r2SCAN meta-GGA predicts that Pb$_2$ZrTiO$_6$ [P4mm] has a ΔE$_f$ of -2.63 eV/atom.

PET-OMat-S (machine-learned potential) predicts that spinel Y$_2$CdSe$_4$ has a ΔE$_f$ of -1.53 eV/atom.

DFT (PBE) gives W$_3$Pd$_8$Ni$_{12}$Si$_6$ [Fm-3m] a ΔE$_f$ of -0.20 eV/atom.

PET-OMAD-S (machine-learned potential) predicts that Cd$_6$ZnS$_7$ [Cm] has a ΔE$_f$ of -0.65 eV/atom.

SevenNet-0 (machine-learned potential) gives Pb$_2$HfZrO$_6$ [I4mm] a ΔE$_f$ of -2.53 eV/atom.

SevenNet-0 (machine-learned potential) predicts that W$_3$Sb$_7$ [Im-3m] has a ΔE$_f$ of 0.12 eV/atom.

r²SCAN+rVV10 gives SnGe$_3$I$_8$ [P-6m2] (remark: doubtful: it includes the strain energy of another functional's geometry) a ΔE$_f$ of -0.48 eV/atom.

DFT (PBEsol) gives WMo3O8 [Pmm2] (remark: doubtful: it includes the strain energy of another functional's geometry) a ΔE$_f$ of -2.01 eV/atom.

PBE+D3(BJ) gives WMoSe$_4$ [P-6m2] a ΔE$_f$ of -0.62 eV/atom.

DFT-LDA predicts that Au2PbPSb [Amm2] (remark: doubtful: it includes the strain energy of another functional's geometry) has a ΔE$_f$ of 0.11 eV/atom.

optB88-vdW predicts that Ca$_3$LaPb$_8$ [P-4m2] has a ΔE$_f$ of -0.24 eV/atom.

PET-MAD-S 1.6 (machine-learned potential) gives Ag$_5$CuBi$_2$ [Pm] a ΔE$_f$ of 0.13 eV/atom.

DFT-LDA gives DyY [R-3m] a ΔE$_f$ of 0.00 eV/atom.

DFT-LDA predicts that LiAgF2 [R-3m] has a ΔE$_f$ of -2.15 eV/atom.

rev-vdW-DF2 gives Pb$_2$SSe [Amm2] a ΔE$_f$ of -0.57 eV/atom.

DFT (PBEsol) gives GeSc2Se2Te2 [R3m] a ΔE$_f$ of -0.44 eV/atom.

DFT (PBEsol) gives SrV$_2$As$_2$ [P-3m1] a ΔE$_f$ of -0.57 eV/atom.

DFT (PBEsol) gives SnCO4 [C2/m] a ΔE$_f$ of -1.11 eV/atom.

PBE+D3(BJ) predicts that InGa$_7$Se$_4$S$_4$ [Cm] has a ΔE$_f$ of -0.61 eV/atom.

r2SCAN meta-GGA predicts that YLuTa$_2$O$_8$ [C2] has a ΔE$_f$ of -3.57 eV/atom.

PBE+D3(BJ) gives ZrMoTe$_4$ [Pmn2$_1$] a ΔE$_f$ of -0.45 eV/atom.

DFT (PBE) predicts that BaCaTi$_2$O$_6$ [P4mm] has a ΔE$_f$ of -3.10 eV/atom.

DFT (PBE) gives SnO$_2$ [C222$_1$] a ΔE$_f$ of -1.26 eV/atom. Experiment gives SnO2 (rutile, P42/mnm) a formation enthalpy of -138.8 kcal/mol.

r2SCAN meta-GGA gives Pb$_3$Sn$_2$ZnTe$_6$ [P4mm] a ΔE$_f$ of -0.34 eV/atom.